Computed values

DFT-PBE predicts that Cu₂PF (space group P-4m2) has an atomic volume of 14.7 Å³ per atom.